According to LAK on r²SCAN geometries, an In atom (bonded to 6 O; 3.48 Å from the defect) at an O vacancy holding two H (charge 0; as two H on metals; the missing O was bonded to 4 Zn; nearest metals Zn at 1.7 Å, Zn at 2.0 Å, Zn at 2.1 Å, Zn at 2.6 Å and In at 3.1 Å) in amorphous ternary oxide containing indium and zinc in a mole ratio of 1 to 5 (remark: such values missed their lab check, which had only other elements; a learned potential made the glass) has a C_Q(¹¹⁵In) of 117 MHz. According to r²SCAN+rVV10, a surface Co atom (bonded to 9 Co, and to W of the adsorbate; 0.1 Å below the adsorbate-free surface's top heavy atom) beside the adsorbed product of the step WF6 → WF5* + F* on clean Co(0001) surface (adsorbed at an areal density of 1.19/nm²) (remark: the product may have lower forms) has a length of the shortest cobalt–cobalt bond of 2.35 Å, a length of the longest cobalt–cobalt bond of 2.55 Å and a r(Co_surf–W_ads) of 2.24 Å. At the r2SCAN meta-GGA level, a Ge vacancy near the interface of HfO2/SiO2 on Si0.75Ge0.25(001) strained to Si (1.7 Å into the Si0.75Ge0.25 from interface 4, the lower (001) face of Si0.75Ge0.25 against SiO2, at a site bonded to 4 Si) (remark: one site in one model; the defect moves or rebonds away from this site; includes a wider rearrangement of the stack; the same calculation in HSE06 missed its lab check) shows an effective correlation energy U (negative for negative-U behavior), charge state 0 of 2.08 eV and an effective correlation energy U (negative for negative-U behavior), charge state -1 of 0.02 eV. According to HSE06 ΔSCF on r²SCAN geometries, a Si(Zr)-La(Zr) pair in baddeleyite (O2Zr) (charge -1, atom: O with 3 Zr at 2.04 to 2.16 Å, 3.2 Å from the defect) (remark: such values missed their lab check) has a ΔEB(O 1s) relative to the same site in the perfect lattice of -1.12 eV and an O 1s XPS chemical shift vs. the mean of all oxygen sites in the defect-free crystal of -0.87 eV.